Calculated properties

r²SCAN predicts that L12 TiIr$_{3}$ (8 GPa) has an electronic DOS in a window of about ±0.2 eV centered on the Fermi energy of 0.631 states/eV per atom and a ⟨v$_{F}$⟩ of 5.050 10⁵ m/s.
PET-OMAD-S (machine-learned potential) predicts that Na2BeGeAs2 (P3m1) has a Voigt–Reuss–Hill shear modulus of 12.90 GPa, an aggregate Young's modulus Y (VRH) of 34.83 GPa, a second-order elastic constant C$_{11}$ of 109.5 GPa, a second-order elastic constant C$_{12}$ of 25.34 GPa, a second-order elastic constant C$_{13}$ of 13.29 GPa and a second-order elastic constant C$_{33}$ of 51.68 GPa.